formula  case  method  remark  result
reaction Rh(acac)(cod)* → Rh(CH3C(O)CHC(CH2)O)(cod)* + H* on Rh(100)  acac: acetylacetonate, cod: 1,5-cyclooctadiene  harmonic transition-state theory on r2SCAN+rVV10//rev-vdW-DF2  the same calculation in rev-vdW-DF2 missed its lab check on barriers; a bond is so stretched that an adsorbate may be little more than its pieces  log10 of the reverse reaction rate per site in s⁻¹ at unit coverages and 300 °C 4.5
splitting of Al(CH3)Cl2* into co-products AlCl2* and CH3* on the (0001) face of cobalt  -  harmonic transition-state theory on RPBE//rev-vdW-DF2  the barrier may be far too high, as the path may not begin at the reactant's lowest pose; no saddle, as the path falls straight to the products  log10 of the reverse reaction rate per site in s⁻¹ at unit coverages and 300 °C 9.5; common logarithm of the reaction probability per molecule striking the surface from the gas at 300 °C -3.7
reaction N2H4* → 2 NH2* on Ru(10-15) precovered with 2.2 tmm per nm²  1.35 nm² cell, tmm: trimethylenemethane  harmonic transition-state theory on optB88-vdW//rev-vdW-DF2  the same calculation in rev-vdW-DF2 missed its lab check on clean surfaces' barriers; the layer has a lower arrangement that the search missed; counts from the reactant's rearranged layer; the search may have missed a lower arrangement of the layer  log10 of the reverse reaction rate per site in s⁻¹ at unit coverages and 300 °C -13.6
reaction TiCp2* → Ti(cyclo[CCHCHCHCH])(Cp)* + H* on Si/Ti-terminated Ti5Si3(0001)  -  harmonic transition-state theory on optB88-vdW//rev-vdW-DF2  the same calculation in rev-vdW-DF2 missed its lab check on barriers; the program warned about an electronic state; an adsorbate's ring lies on the surface, and has nearly left its metal  log10 of the reverse reaction rate per site in s⁻¹ at unit coverages and 300 °C -3.8